Calculated properties

## Mg3Ag4In2Ga2 (P-3m1)
r²SCAN results
interband contribution to ε<sub>2</sub> at 0.5 eV: 104
interband contribution to ε<sub>2</sub> at 0.75 eV: 63
interband contribution to ε<sub>2</sub> at 1 eV: 45
interband contribution to ε<sub>2</sub> at 1.25 eV: 30
interband contribution to ε<sub>2</sub> at 1.5 eV: 18
interband contribution to ε<sub>2</sub> at 2 eV: 14

## TaSi2 (I4/mmm)
r²SCAN results
interband contribution to ε<sub>2</sub> at 3 eV: 17
interband contribution to ε<sub>2</sub> at 5 eV: 22

## La6 Ru1 Zn2 (No. 38)
r²SCAN results
interband contribution to ε<sub>2</sub> at 3 eV: 11
interband contribution to ε<sub>2</sub> at 5 eV: 5.8

## Mg3 Rh1 Y3 Zn2 (No. 189)
r²SCAN results
interband contribution to ε<sub>2</sub> at 0.5 eV: 53
interband contribution to ε<sub>2</sub> at 0.75 eV: 50
interband contribution to ε<sub>2</sub> at 1 eV: 41
interband contribution to ε<sub>2</sub> at 1.25 eV: 18
interband contribution to ε<sub>2</sub> at 1.5 eV: 14
interband contribution to ε<sub>2</sub> at 2 eV: 14

## Bi4 La8 Sb1 Te3 (No. 166)
r²SCAN+rVV10 results
interband contribution to ε<sub>2</sub> at 3 eV: 10
interband contribution to ε<sub>2</sub> at 5 eV: 11

## Ta1 V1 W2 (No. 216)
r²SCAN results
interband contribution to ε<sub>2</sub> at 3 eV: 20
interband contribution to ε<sub>2</sub> at 5 eV: 19

## Ir5 Mg1 V4 (No. 123)
r²SCAN results
interband contribution to ε<sub>2</sub> at 3 eV: 26
interband contribution to ε<sub>2</sub> at 5 eV: 11

## Ge6 Pd20 Sr3 (No. 225)
r²SCAN results
interband contribution to ε<sub>2</sub> at 0.5 eV: 30
interband contribution to ε<sub>2</sub> at 0.75 eV: 36
interband contribution to ε<sub>2</sub> at 1 eV: 34
interband contribution to ε<sub>2</sub> at 1.25 eV: 32
interband contribution to ε<sub>2</sub> at 1.5 eV: 23
interband contribution to ε<sub>2</sub> at 2 eV: 14

## Ni2PtCu (Cmmm)
r²SCAN results
interband contribution to ε<sub>2</sub> at 3 eV: 11
interband contribution to ε<sub>2</sub> at 5 eV: 5.0

## Mg4InGa15 (P4/mmm)
r²SCAN results
interband contribution to ε<sub>2</sub> at 3 eV: 6.5
interband contribution to ε<sub>2</sub> at 5 eV: 1.6

## N2 Ta1 Ti1 (No. 123)
r²SCAN results
interband contribution to ε<sub>2</sub> at 0.5 eV: 31
interband contribution to ε<sub>2</sub> at 0.75 eV: 11
interband contribution to ε<sub>2</sub> at 1 eV: 6.3
interband contribution to ε<sub>2</sub> at 1.25 eV: 5.8
interband contribution to ε<sub>2</sub> at 1.5 eV: 5.0
interband contribution to ε<sub>2</sub> at 2 eV: 2.7

## Cu3 Zn1 Zr8 (No. 123)
r²SCAN results
interband contribution to ε<sub>2</sub> at 3 eV: 13
interband contribution to ε<sub>2</sub> at 5 eV: 9.4